Computed values

bare Pt(111), reaction C4H9S* + H2O → BuSH + OH* at a full inhibitor layer of butanethiol (bound by BuSH → C4H9S* + ½ H2; 5.4 per nm²), 1.67 nm² cell, gas at 10 Pa by transition-state theory on optB88-vdW//r2SCAN+rVV10 (remark: r2SCAN+rVV10 missed its lab check on layers' densities and losses; the reference surface relaxed to a lower form) → Arrhenius parameter E_a for the rate constant from the adsorbed state at 250 °C 1.70 eV, log10 of the rate constant from the adsorbed state in s⁻¹ at 250 °C -4.3, log10 of the backward rate constant (s⁻¹) at 250 °C 12.9, log10 of the probability of reaction per gas-surface collision at 250 °C -18.8
bare W(110) surface, reaction Mo(cht)(CO)3 → C10H7MoO3* + H* (by C-H scission; Mo(cht)(CO)3 = tricarbonyl(cycloheptatriene)molybdenum) at a full inhibitor layer of 3-hexyne (bound by hexyne → C6H9* + ½ H2; 3.4 per nm²), 1.48 nm² periodic slab, gas held at 10 Pa by transition-state theory on optB88-vdW//r2SCAN+rVV10 (remark: not checked against measurements; from a constrained structure, not a true saddle; the top may be a constrained point on the way into the layer; with estimated vibrations) → Arrhenius parameter E_a for the rate constant from the adsorbed state at 250 °C 2.90 eV, log10 of the rate constant from the adsorbed state in s⁻¹ at 250 °C -18.6, log10 of the backward rate constant (s⁻¹) at 250 °C 8.6, log10 of the probability of reaction per gas-surface collision at 250 °C -30.5
bare Cu(111) surface, reaction CoCp(CO)2 → Co(CO)2* + C5H5* (CoCp(CO)2 = dicarbonyl(cyclopentadienyl)cobalt) at a full inhibitor layer of aniline (bound by aniline → C6H6N* + ½ H2; 5.4 per nm²), 1.48 nm² periodic slab, gas held at 10 Pa by transition-state theory on r2SCAN+rVV10 (remark: not checked against measurements; a surface atom is drawn up, over an unknown barrier; from a constrained structure, not a true saddle; its electronic state is in doubt; with estimated vibrations) → Arrhenius parameter E_a for the rate constant from the adsorbed state at 250 °C 3.26 eV, lg(A/s⁻¹) for the forward reaction of the adsorbed reactant, T = 250 °C 12.6, log10 of the rate constant from the adsorbed state in s⁻¹ at 250 °C -18.8, log10 of the probability of reaction per gas-surface collision at 250 °C -33.1
hydroxylated (1̄11) surface of monoclinic HfO₂ with terminal and bridging OH coverages of 2.3 and 2.3 nm⁻², respectively, reaction MoCl5 → MoCl4* + Cl*, 1.31 nm² periodic slab, gas held at 10 Pa by transition-state theory on r2SCAN+rVV10 (remark: this method missed its lab check on sticking probabilities; a higher saddle may lie on the way; an unconfirmed saddle; from a constrained structure, not a true saddle; includes a rearrangement of the surface; other bonds change too; the saddle covers only part of the step; the saddle may be that of another motion) → Arrhenius parameter E_a for the rate constant from the adsorbed state at 250 °C 0.25 eV, lg(A/s⁻¹) for the forward reaction of the adsorbed reactant, T = 250 °C 12.7, log10 of the rate constant from the adsorbed state in s⁻¹ at 250 °C 10.2, base-10 logarithm of the per-site forward rate in s⁻¹ at 250 °C, assuming no reverse reaction 4.1